At the r2SCAN+rVV10 level, Rb2ZnF4 (Pnma) shows a total magnetic moment per atom of 0.00 Bohr magnetons per atom.
At the HSEsol level, CsLiHgCl4 (I-4) shows an E_form of -1.50 eV atom⁻¹.
According to HSE06, KTb(SO4)2 (P-3m1) (remark: 4f levels left out) has a theoretical minimum direct energy gap of 7.16 eV.
At the r²SCAN level, LiGdAl2 (Fm-3m) shows a shear modulus μ of 27 GPa and a Young's modulus E of 68 GPa.
At the r²SCAN level, Nb2CuGa3 (Cmcm) shows a total magnetic moment per atom of 0.00 Bohr magnetons per atom.
At the r²SCAN level, TiIrSn (C2/m) shows an E_form of -0.66 eV atom⁻¹.
At the r²SCAN level, SrFe2Si2 (I4/mmm) (no spin) shows an E_form of -0.18 eV atom⁻¹.
At the PBE level, GdFeIr (Imma) shows a highest magnetic moment on any atom of 7.10 μB, a magnetisation μ_0M of 1.06 T, a modulus of the electron spin polarization P(E_F) of 8 % and an energy gain of the FM state over the most stable alternative spin configuration of -70 meV per magnetic atom.
According to HSEsol, NbS2I2 (P-1) has an E_form of -0.82 eV atom⁻¹.
According to r²SCAN, AgSnF8 (C2/m) has a highest magnetic moment on any atom of 0.44 μB, a magnetisation μ_0M of 0.00 T and an energy gain of the FM state over the most stable alternative spin configuration of -4 meV per magnetic atom.
At the r2SCAN+D3 level, Mg(OH)2·H2O (P21) shows a cell volume per atom of 6.8 Å³ per atom.
At the r²SCAN level, NaRhGe (P4/nmm) shows a ρ of 5.64 g cm⁻³, an E_hull (compound itself excluded from the hull) of -72 meV atom⁻¹, an E_coh per atom of 4.00 eV atom⁻¹ and a DOS(E_F) of 0.18 per eV per atom.
At the r²SCAN level, AgPbIrF6 (P312) shows a cell volume per atom of 16.2 Å³ per atom.
At the LDA level, LiAlTe2 (I-42d) shows a cell volume per atom of 28.4 Å³ per atom.
At the r2SCAN+rVV10 level, beta-Pd2As (no spin) shows a bulk elastic modulus of 162 GPa.
According to HSE06, BYF (BaY2F8) (C2/m) has a theoretical minimum direct energy gap of 9.59 eV.